Relaxed structures from a DFT study of a regular Si-O bond near the interface of SiO2 on Si(001)

They can include metastable forms and reference structures, such as a clean host or a free molecule. Learned potentials proposed many of the starting structures, and made any amorphous part.

A reaction's end (FH7O86Si166), relaxed in r2SCAN:
260
Lattice="12.1738 0 0 0 12.1738 0 -0.3008 0.1299 29.8115" pbc="T T T"
O 0.968 8.332 -0.002
O 5.979 6.072 0.099
Si 9.365 11.255 0.117
O 3.819 1.398 0.209
Si 2.463 8.955 0.395
Si 2.269 0.93 0.534
O 10.423 10.091 0.474
Si 4.49 5.556 0.636
Si 11.729 7.682 0.627
Si 7.12 10.572 0.628
Si 5.297 1.934 0.694
Si 11.915 3.915 0.725
Si 7.469 6.615 0.664
Si 9.568 3.288 0.89
O 9.89 0.303 1.024
Si 2.329 10.989 1.675
Si 3.523 7.348 1.816
Si 6.12 0.09 1.92
Si 1.122 2.441 1.943
Si 7.211 8.591 1.923
Si 10.913 9.437 1.921
Si 8.42 4.969 2.033
Si 12.106 5.874 1.978
Si 4.827 3.744 2.071
Si 9.669 1.403 2.22
Si 4.178 11.571 3.141
Si 5.331 8.018 3.233
Si 0.519 10.427 3.159
Si 2.922 3.149 3.312
Si 1.769 6.651 3.253
Si 9.043 9.102 3.326
Si 7.808 0.7 3.432
Si 11.589 1.794 3.448
Si 6.648 4.293 3.409
Si 10.253 5.564 3.382
Si 1.128 8.56 4.538
Si 3.547 1.229 4.559
Si 5.996 6.191 4.637
Si 4.756 9.814 4.623
Si 10.88 3.689 4.691
Si 2.366 4.928 4.718
Si 8.444 10.972 4.666
Si -0.045 12.119 4.721
Si 7.207 2.492 4.787
Si 9.656 7.354 4.755
Si 1.782 0.619 6.017
Si 5.332 1.847 6.018
Si 0.522 4.319 6.045
Si 4.204 5.543 6.032
Si 11.524 7.984 6.015
Si 2.933 9.169 5.968
Si 6.596 10.381 6.007
Si 10.261 11.569 6.045
Si 9.067 3.083 6.076
Si 7.804 6.748 6.054
Si 5.985 0.034 7.376
Si 9.666 1.241 7.399
Si 1.142 2.466 7.366
Si 4.777 3.693 7.376
Si 8.431 4.915 7.407
Si -0.075 6.149 7.388
Si 3.567 7.367 7.373
Si 7.207 8.573 7.404
Si 10.88 9.769 7.416
Si 2.36 10.976 7.382
Si 7.816 0.654 8.736
Si 11.492 1.87 8.742
Si 2.956 3.098 8.732
Si 10.267 5.536 8.746
Si 1.75 6.742 8.742
Si 4.174 11.588 8.748
Si 6.602 4.286 8.752
Si 5.391 7.951 8.76
Si 9.043 9.16 8.769
Si 0.53 10.408 8.759
Si -0.077 0.068 10.12
Si 3.561 1.269 10.084
Si 7.221 2.476 10.118
Si 10.892 3.706 10.103
Si 2.366 4.917 10.106
Si 5.991 6.106 10.125
Si 9.632 7.319 10.133
Si 1.121 8.561 10.094
Si 4.793 9.777 10.112
Si 8.433 11.012 10.1
Si 2.954 9.154 11.433
Si 1.745 0.697 11.473
Si 5.376 1.869 11.457
Si 9.056 3.117 11.463
Si 0.561 4.294 11.47
Si 4.17 5.511 11.504
Si 7.812 6.694 11.512
Si 11.472 7.936 11.458
Si 6.615 10.404 11.466
Si 10.252 11.643 11.46
Si 2.35 10.996 12.739
Si 5.994 0.061 12.82
Si 9.676 1.318 12.826
Si -0.047 6.111 12.814
Si 3.552 7.364 12.837
Si 7.194 8.561 12.808
Si 10.824 9.776 12.767
Si 1.173 2.508 12.901
Si 4.769 3.665 12.861
Si 8.437 4.875 12.916
Si 0.51 10.376 14.039
Si 4.141 11.577 14.128
Si 7.821 0.756 14.153
Si 11.482 1.938 14.227
Si 10.35 5.491 14.201
Si 1.758 6.704 14.212
Si 5.372 7.999 14.185
Si 9.002 9.195 14.152
Si 3.008 3.062 14.324
Si 6.557 4.243 14.264
Si 8.368 11.082 15.445
Si -0.095 12.177 15.398
Si 5.977 6.172 15.498
Si 9.733 7.37 15.466
Si 1.148 8.602 15.455
Si 3.585 1.126 15.618
Si 4.778 9.82 15.567
Si 7.112 2.404 15.717
Si 10.9 3.718 15.696
Si 2.433 4.947 15.656
Si 7.939 6.571 16.688
Si 11.385 8.479 16.729
Si 10.3 11.434 16.701
Si 1.767 0.155 16.793
Si 2.835 9.413 16.844
Si 6.446 10.957 16.796
Si 8.83 3.518 16.896
Si 5.521 1.075 17.001
Si 0.581 4.49 17.027
Si 4.285 5.599 17.014
O 8.273 5.046 17.185
O 10.769 9.926 17.187
O 2.277 10.866 17.354
O 0.207 5.975 17.602
H 4.755 4.373 17.728
H 10.086 0.087 17.918
O 7.827 7.644 17.909
O 1.236 0.911 18.131
O 3.046 8.452 18.169
O 6.895 10.182 18.187
O 1.068 3.524 18.267
O 9.036 2.927 18.415
O 11.719 8.048 18.369
Si 4.126 7.32 18.647
O 10.597 4.933 18.779
Si 7.009 8.691 18.821
O 5.511 8.11 18.945
H 11.239 8.667 18.941
Si 1.569 2.198 19.043
Si 11.461 6.322 18.991
Si 4.591 1.373 19.207
O 3.186 2.231 19.263
Si 9.611 3.942 19.56
F 10.179 7.05 19.732
O 4.302 12.037 19.775
O 3.732 6.707 20.124
O 5.644 2.118 20.193
O 0.37 6.227 20.192
O 7.787 8.802 20.223
O 8.418 4.689 20.337
O 0.744 1.998 20.426
O 10.521 3.166 20.606
H 2.155 10.975 20.617
O 6.089 5.727 20.789
H 2.465 7.779 21.019
Si 3.487 11.393 21.048
O 8.041 1.42 21.073
O 8.707 11.093 21.14
O 10.656 0.702 21.232
Si 11.516 2.09 21.227
Si 4.722 6.35 21.388
Si 6.598 2.014 21.498
Si 7.319 4.933 21.475
Si 8.131 9.644 21.559
Si 9.124 0.374 21.678
Si 0.58 6.853 21.661
O 1.787 7.928 21.689
O 4.285 10.129 21.666
O 6.805 3.513 22.072
O 11.439 7.639 22.143
O 3.374 0.364 22.191
O 5.06 7.699 22.197
O 4.022 5.236 22.322
O 6.768 9.761 22.404
O 9.255 8.971 22.477
O 5.895 1.082 22.636
O 0.828 5.59 22.643
Si 5.251 9.25 22.605
O 11.806 2.601 22.736
O 7.838 5.832 22.722
Si 4.365 1.139 23.201
O 3.928 2.688 23.166
O 10.023 4.566 23.202
Si 10.44 8.213 23.245
O 8.998 0.49 23.291
Si 3.905 4.232 23.588
Si 8.991 5.636 23.844
Si 11.026 3.479 23.853
O 9.768 7.022 24.124
Si 1.1 5.265 24.191
O 4.955 9.422 24.198
O 2.5 4.496 24.328
O 11.28 9.17 24.252
O 11.283 0.215 24.476
Si 9.834 0.916 24.599
O 4.254 0.448 24.669
O 10.088 2.505 24.735
O 5.081 4.51 24.675
O -0.055 4.267 24.751
O 1.123 6.644 25.021
O 1.694 11.994 24.952
O 4.811 7.045 25.132
O 8.393 5.094 25.239
Si 5.431 8.503 25.451
O 7.059 8.504 25.595
Si 0.221 12.154 25.61
Si 3.089 12.273 25.742
O 9.05 0.451 25.909
Si 4.967 5.614 25.858
Si 11.181 9.383 25.86
O 9.589 9.434 26.129
O -0.232 10.752 26.326
Si 1.121 7.367 26.465
O 2.265 8.514 26.478
O 0.319 1.322 26.558
O 11.87 8.13 26.645
Si 8.065 9.265 26.623
O 2.916 1.389 26.718
Si 7.769 5.068 26.722
O 6.305 5.749 26.743
O 3.313 10.999 26.708
O 3.706 5.238 26.776
O 7.444 10.75 26.828
O 4.818 8.966 26.882
O 7.471 3.549 27.174
Si 3.319 9.475 27.239
Si 8.264 12.096 27.193
Si 1.566 1.927 27.445
O 1.763 3.547 27.607
O 1.402 6.204 27.579
O 8.754 5.871 27.736
O 7.253 1.034 27.767
Si 2.492 5.002 27.806
O 8.149 8.459 28.021
Si 7.284 2.521 28.399
O 9.318 11.738 28.366
Si 8.74 7.142 28.777
O 3.007 9.386 28.828
O 1.279 1.212 28.874
H -0.157 4.285 29.128
O 5.892 2.632 29.238
H 6.033 10.49 29.195
O 8.561 2.794 29.346
O 3.161 5.152 29.277
O 10.267 7.427 29.315

A reaction's end (FH7O86Si166), relaxed in r2SCAN:
260
Lattice="12.1738 0 0 0 12.1738 0 -0.3008 0.1299 29.8115" pbc="T T T"
O 0.976 8.329 0.002
O 5.983 6.072 0.102
Si 9.366 11.248 0.109
O 3.822 1.392 0.206
Si 2.471 8.951 0.409
Si 2.272 0.926 0.539
O 10.427 10.092 0.48
Si 4.495 5.552 0.639
Si 11.736 7.679 0.632
Si 7.122 10.565 0.629
Si 5.302 1.926 0.69
Si 11.918 3.91 0.732
Si 7.47 6.619 0.675
Si 9.569 3.287 0.89
O 9.882 0.31 1.003
Si 2.333 10.984 1.683
Si 3.527 7.339 1.826
Si 6.123 0.083 1.92
Si 1.126 2.435 1.949
Si 7.212 8.589 1.935
Si 10.917 9.433 1.924
Si 8.423 4.966 2.036
Si 12.111 5.87 1.983
Si 4.833 3.736 2.069
Si 9.669 1.396 2.214
Si 4.184 11.562 3.147
Si 5.334 8.009 3.243
Si 0.524 10.418 3.165
Si 2.929 3.14 3.315
Si 1.773 6.64 3.261
Si 9.049 9.093 3.332
Si 7.814 0.689 3.432
Si 11.59 1.782 3.446
Si 6.653 4.284 3.411
Si 10.257 5.555 3.388
Si 1.133 8.549 4.544
Si 3.554 1.22 4.564
Si 6 6.178 4.644
Si 4.76 9.805 4.63
Si 10.884 3.678 4.694
Si 2.373 4.917 4.724
Si 8.449 10.962 4.67
Si -0.042 12.11 4.724
Si 7.213 2.481 4.789
Si 9.66 7.343 4.762
Si 1.787 0.609 6.02
Si 5.339 1.834 6.023
Si 0.528 4.304 6.048
Si 4.209 5.528 6.042
Si 11.53 7.971 6.021
Si 2.937 9.156 5.975
Si 6.602 10.369 6.013
Si 10.268 11.557 6.049
Si 9.072 3.072 6.08
Si 7.808 6.735 6.062
Si 9.675 1.228 7.401
Si 1.149 2.454 7.371
Si 4.782 3.676 7.385
Si 8.435 4.902 7.416
Si -0.067 6.134 7.393
Si 3.573 7.354 7.381
Si 7.211 8.559 7.412
Si 10.885 9.755 7.421
Si 2.363 10.965 7.384
Si 5.991 12.194 7.382
Si 7.828 0.637 8.737
Si 11.5 1.855 8.748
Si 2.962 3.077 8.744
Si 6.606 4.271 8.762
Si 10.276 5.521 8.752
Si 1.758 6.725 8.751
Si 5.394 7.938 8.771
Si 9.048 9.143 8.775
Si 0.536 10.392 8.762
Si 4.177 11.571 8.752
Si -0.071 0.051 10.122
Si 3.566 1.244 10.097
Si 7.237 2.457 10.118
Si 10.902 3.691 10.11
Si 2.377 4.897 10.116
Si 5.991 6.092 10.137
Si 9.642 7.303 10.139
Si 1.127 8.547 10.098
Si 4.789 9.764 10.122
Si 8.439 10.996 10.105
Si 2.952 9.136 11.45
Si 1.75 0.658 11.488
Si 5.396 1.843 11.451
Si 9.067 3.1 11.471
Si 0.571 4.274 11.478
Si 4.174 5.493 11.525
Si 7.819 6.677 11.514
Si 11.482 7.923 11.464
Si 6.615 10.393 11.468
Si 10.262 11.623 11.462
Si 9.683 1.295 12.828
Si -0.03 6.099 12.818
Si 7.193 8.546 12.797
Si 10.834 9.763 12.776
Si 2.335 10.958 12.778
Si 5.999 12.221 12.834
Si 1.189 2.48 12.899
Si 4.811 3.636 12.855
Si 8.45 4.861 12.924
Si 3.535 7.345 12.862
Si 8.994 9.194 14.133
Si 0.501 10.322 14.1
Si 4.144 11.55 14.141
Si 7.832 0.744 14.168
Si 11.499 1.897 14.22
Si 10.359 5.507 14.195
Si 5.378 7.977 14.174
Si 3.055 3.008 14.293
Si 6.583 4.221 14.287
Si 1.739 6.694 14.26
Si 9.726 7.395 15.45
Si 8.375 11.065 15.448
Si -0.099 12.149 15.432
Si 5.983 6.161 15.498
Si 3.594 1.099 15.638
Si 10.927 3.706 15.646
Si 2.509 4.886 15.609
Si 1.053 8.544 15.571
Si 4.78 9.78 15.561
Si 7.154 2.387 15.757
Si 7.948 6.584 16.666
Si 10.283 11.437 16.742
Si 1.777 0.103 16.818
Si 2.834 9.354 16.828
Si 6.447 10.925 16.791
Si 8.893 3.546 16.899
Si 0.688 4.316 16.936
Si 11.254 8.459 16.904
Si 5.542 1.046 17.012
Si 4.311 5.569 17.024
O 8.292 5.056 17.145
O 10.727 9.95 17.265
O 2.332 10.823 17.334
O 0.405 5.777 17.605
H 4.802 4.347 17.732
H 10.038 0.148 17.911
O 7.852 7.614 17.929
O 1.264 0.767 18.212
O 1.045 3.353 18.208
O 3.071 8.422 18.172
O 6.897 10.155 18.185
O 9.236 3.093 18.439
O 11.352 7.839 18.416
Si 4.149 7.3 18.656
Si 11.708 6.332 18.843
Si 7.035 8.672 18.828
O 10.365 5.463 18.984
O 5.54 8.076 18.974
Si 1.586 2.092 19.06
Si 4.612 1.35 19.214
O 3.198 2.19 19.25
Si 9.672 4.142 19.605
O 4.342 12.024 19.813
O 3.713 6.715 20.134
O 5.621 2.15 20.202
O 0.406 6.307 20.187
O 7.836 8.809 20.222
O 8.399 4.635 20.443
O 0.792 1.982 20.466
O 10.776 3.43 20.507
F 11.539 10.244 20.619
H 2.137 11.005 20.575
O 6.067 5.728 20.796
H 11.564 9.362 20.916
Si 3.463 11.388 21.049
O 10.577 0.89 21.139
O 8.004 1.505 21.091
H 2.45 7.899 21.067
O 8.659 11.172 21.115
Si 11.538 2.198 21.194
Si 4.699 6.355 21.392
Si 6.549 2.046 21.523
Si 7.266 4.933 21.529
Si 8.115 9.713 21.536
Si 9.101 0.45 21.645
Si 0.552 6.944 21.657
O 1.767 7.998 21.741
O 4.214 10.098 21.679
O 11.371 7.784 21.992
O 6.715 3.536 22.138
O 3.346 0.347 22.205
O 5.05 7.696 22.21
O 3.988 5.236 22.313
O 6.723 9.804 22.34
O 9.21 9.066 22.521
O 5.859 1.086 22.643
Si 5.229 9.256 22.596
O 11.782 2.648 22.732
O 0.696 5.705 22.675
O 7.782 5.86 22.758
Si 4.33 1.135 23.208
O 3.878 2.682 23.17
O 9.953 4.548 23.19
Si 10.414 8.271 23.21
O 9.021 0.517 23.264
Si 3.854 4.23 23.574
Si 8.967 5.654 23.841
Si 10.987 3.499 23.856
O 9.802 7.022 24.041
Si 1.043 5.31 24.197
O 11.306 9.155 24.235
O 4.97 9.429 24.195
O 2.426 4.505 24.267
O 11.296 0.233 24.461
Si 9.841 0.92 24.585
O 4.243 0.452 24.682
O 5.019 4.509 24.671
O 10.081 2.51 24.751
O -0.12 4.323 24.755
O 1.694 11.987 24.97
O 1.132 6.664 25.053
O 4.797 7.05 25.127
O 8.4 5.15 25.259
Si 5.427 8.503 25.449
O 7.055 8.486 25.6
Si 0.217 12.16 25.609
Si 11.177 9.382 25.845
Si 3.086 12.277 25.761
O 9.06 0.428 25.888
Si 4.933 5.616 25.851
O 9.579 9.417 26.082
O -0.255 10.758 26.313
Si 1.113 7.382 26.499
O 2.254 8.529 26.51
O 0.311 1.323 26.563
Si 8.065 9.261 26.614
O 2.908 1.399 26.727
Si 7.75 5.08 26.732
O 6.273 5.732 26.738
O 11.857 8.141 26.652
O 3.316 11.009 26.733
O 3.661 5.256 26.76
O 7.446 10.746 26.812
O 4.816 8.969 26.88
O 7.473 3.552 27.166
Si 8.273 12.088 27.179
Si 3.325 9.482 27.259
Si 1.555 1.931 27.455
O 1.745 3.553 27.614
O 1.38 6.215 27.611
O 7.272 1.036 27.751
Si 2.472 5.009 27.817
O 8.726 5.878 27.756
O 8.169 8.472 28.02
Si 7.292 2.52 28.391
O 9.321 11.719 28.354
Si 8.74 7.154 28.79
O 3.027 9.385 28.849
O 1.274 1.211 28.882
H -0.156 4.28 29.134
O 5.898 2.618 29.23
H 6.035 10.477 29.197
O 8.566 2.802 29.339
O 3.168 5.151 29.275
O 10.271 7.424 29.32

A reaction's end (FH7O86Si166), relaxed in r2SCAN:
260
Lattice="12.1738 0 0 0 12.1738 0 -0.3008 0.1299 29.8115" pbc="T T T"
O 0.981 8.335 0
O 5.991 6.069 0.111
Si 9.369 11.252 0.111
O 3.817 1.394 0.22
Si 2.48 8.954 0.399
Si 2.266 0.93 0.536
O 10.421 10.082 0.47
Si 11.745 7.679 0.63
Si 7.123 10.569 0.628
Si 5.296 1.922 0.707
Si 11.914 3.911 0.727
Si 4.509 5.545 0.654
Si 7.478 6.62 0.678
Si 9.567 3.281 0.888
O 9.894 0.295 1.025
Si 2.33 10.986 1.675
Si 3.53 7.341 1.82
Si 6.12 0.079 1.927
Si 1.121 2.439 1.947
Si 7.212 8.593 1.932
Si 10.915 9.433 1.917
Si 8.425 4.964 2.037
Si 12.113 5.87 1.98
Si 4.837 3.734 2.087
Si 9.669 1.397 2.219
Si 4.177 11.564 3.144
Si 5.332 8.013 3.239
Si 0.519 10.423 3.156
Si 2.923 3.145 3.316
Si 1.774 6.646 3.256
Si 9.048 9.099 3.328
Si 7.81 0.694 3.434
Si 11.586 1.792 3.449
Si 6.657 4.288 3.419
Si 10.257 5.56 3.384
Si 1.126 8.555 4.536
Si 3.547 1.224 4.56
Si 5.997 6.184 4.644
Si 4.752 9.807 4.626
Si 10.88 3.686 4.694
Si 2.368 4.924 4.721
Si 8.445 10.966 4.668
Si -0.047 12.115 4.716
Si 7.211 2.484 4.793
Si 9.654 7.348 4.757
Si 1.777 0.617 6.011
Si 5.332 1.84 6.018
Si 0.523 4.316 6.045
Si 4.203 5.535 6.039
Si 11.523 7.979 6.015
Si 2.928 9.163 5.968
Si 6.594 10.375 6.007
Si 10.262 11.565 6.043
Si 9.068 3.081 6.08
Si 7.802 6.745 6.059
Si 9.669 1.236 7.396
Si 1.142 2.463 7.363
Si 4.773 3.68 7.38
Si 8.426 4.912 7.412
Si -0.076 6.144 7.389
Si 3.562 7.361 7.374
Si 7.2 8.569 7.409
Si 10.875 9.764 7.414
Si 2.349 10.975 7.373
Si 5.981 12.2 7.375
Si 7.819 0.645 8.727
Si 11.493 1.869 8.738
Si 2.952 3.083 8.739
Si 10.267 5.532 8.747
Si 1.749 6.735 8.746
Si 4.159 11.586 8.739
Si 6.594 4.281 8.754
Si 5.379 7.95 8.764
Si 9.037 9.157 8.769
Si 0.524 10.404 8.753
Si -0.08 0.066 10.111
Si 3.55 1.25 10.097
Si 7.223 2.464 10.105
Si 10.892 3.702 10.104
Si 2.368 4.905 10.106
Si 5.972 6.102 10.127
Si 9.628 7.317 10.131
Si 1.114 8.559 10.088
Si 4.762 9.781 10.105
Si 8.431 11.01 10.1
Si 5.381 1.863 11.444
Si 2.932 9.151 11.444
Si 6.584 10.423 11.439
Si 1.731 0.662 11.49
Si 9.052 3.103 11.455
Si 0.565 4.282 11.467
Si 4.157 5.505 11.522
Si 7.8 6.689 11.496
Si 11.469 7.939 11.452
Si 10.258 11.647 11.454
Si 7.144 8.57 12.749
Si 5.985 0.069 12.824
Si 9.674 1.312 12.831
Si -0.038 6.111 12.796
Si 10.833 9.787 12.761
Si 2.311 10.962 12.788
Si 1.176 2.489 12.894
Si 4.794 3.651 12.856
Si 8.425 4.864 12.897
Si 3.51 7.36 12.853
Si 8.941 9.252 14.049
Si 10.345 5.493 14.143
Si 0.484 10.315 14.134
Si 4.13 11.576 14.127
Si 7.814 0.77 14.166
Si 11.489 1.923 14.226
Si 5.351 8 14.157
Si 3.036 3.017 14.292
Si 6.572 4.237 14.283
Si 1.719 6.701 14.257
Si 9.648 7.417 15.282
Si 8.347 11.081 15.435
Si -0.105 12.171 15.437
Si 5.939 6.181 15.482
Si 4.751 9.806 15.538
Si 3.586 1.112 15.639
Si 2.475 4.892 15.601
Si 1.048 8.519 15.626
Si 10.92 3.741 15.654
Si 7.149 2.41 15.767
Si 7.93 6.604 16.586
Si 10.263 11.45 16.72
Si 1.77 0.126 16.831
Si 11.134 8.458 16.75
Si 6.424 10.923 16.788
Si 8.897 3.578 16.905
Si 2.844 9.374 16.866
Si 5.534 1.062 17.017
Si 0.658 4.392 16.963
Si 4.278 5.567 17
O 8.305 5.101 17.095
O 10.712 9.949 17.231
O 2.308 10.839 17.352
O 0.424 5.872 17.592
H 4.787 4.336 17.678
H 10.01 0.128 17.912
O 7.995 7.64 17.883
O 1.264 0.816 18.214
O 1.032 3.407 18.214
O 10.737 7.672 18.243
O 3.227 8.496 18.195
O 6.877 10.117 18.167
H 9.779 7.466 18.303
O 9.227 3.153 18.447
Si 4.192 7.267 18.656
Si 7.089 8.641 18.803
O 10.497 5.443 18.947
Si 11.864 6.456 18.934
O 5.655 7.931 18.936
F 0.664 7.826 19.028
Si 1.579 2.148 19.065
Si 4.602 1.379 19.219
O 3.196 2.233 19.251
Si 9.724 4.208 19.603
O 4.314 12.046 19.794
O 3.76 6.643 20.097
O 5.629 2.146 20.213
O 7.922 8.781 20.177
O 8.443 4.755 20.417
O 0.256 5.93 20.372
O 0.785 2.019 20.468
O 10.695 3.385 20.562
H 2.15 10.997 20.612
O 6.055 5.672 20.863
H 1.966 8.174 20.94
O 8.014 1.404 21.038
O 8.775 11.101 21.104
Si 3.483 11.4 21.055
O 10.627 0.846 21.164
Si 11.536 2.202 21.219
Si 4.677 6.331 21.411
Si 6.595 2.01 21.508
Si 7.313 4.928 21.538
Si 8.178 9.659 21.521
Si 9.138 0.404 21.636
Si 0.52 6.723 21.741
O 4.253 10.115 21.664
O 1.784 7.734 21.775
O 6.844 3.486 22.116
O 11.339 7.54 22.107
O 3.372 0.36 22.208
O 5.059 7.693 22.183
O 6.762 9.772 22.276
O 3.959 5.25 22.38
O 9.251 8.997 22.507
O 5.896 1.063 22.637
Si 5.263 9.244 22.566
O 11.787 2.634 22.76
O 0.769 5.545 22.802
O 7.812 5.833 22.789
Si 4.371 1.135 23.211
O 3.951 2.687 23.174
Si 10.426 8.193 23.25
O 9.018 0.482 23.252
O 10.028 4.594 23.263
Si 3.883 4.221 23.627
Si 11.008 3.479 23.901
Si 8.976 5.647 23.897
O 9.734 7.045 24.17
O 11.321 9.12 24.241
O 5.021 9.432 24.167
Si 1.085 5.196 24.323
O 2.48 4.409 24.4
O 11.288 0.223 24.466
Si 9.826 0.9 24.579
O 4.263 0.448 24.683
O 10.044 2.49 24.737
O 5.06 4.514 24.711
O -0.084 4.204 24.867
O 1.701 12.009 24.946
O 1.143 6.575 25.143
O 4.823 7.058 25.128
O 8.386 5.093 25.287
Si 5.455 8.513 25.435
O 7.081 8.491 25.594
Si 0.226 12.16 25.601
Si 3.091 12.281 25.75
Si 11.2 9.372 25.847
O 9.039 0.41 25.88
Si 4.954 5.636 25.877
O 9.605 9.439 26.101
O -0.219 10.748 26.301
Si 1.124 7.362 26.547
O 2.27 8.506 26.516
O 0.32 1.321 26.559
Si 8.089 9.254 26.616
O 2.917 1.399 26.723
O 11.874 8.136 26.674
O 3.298 11.005 26.718
Si 7.746 5.066 26.76
O 3.678 5.299 26.792
O 6.287 5.76 26.773
O 7.453 10.73 26.838
O 4.83 8.992 26.857
O 7.438 3.545 27.192
Si 3.333 9.48 27.247
Si 8.269 12.082 27.184
Si 1.564 1.936 27.446
O 1.763 3.559 27.61
O 1.4 6.226 27.693
O 7.26 1.024 27.756
Si 2.492 5.011 27.843
O 8.741 5.848 27.78
O 8.186 8.449 28.013
Si 7.279 2.504 28.405
O 9.327 11.74 28.36
Si 8.753 7.139 28.793
O 3.039 9.388 28.841
O 1.278 1.223 28.878
H -0.158 4.279 29.13
H 6.033 10.481 29.198
O 5.892 2.606 29.25
O 8.562 2.782 29.346
O 3.19 5.11 29.302
O 10.283 7.414 29.321
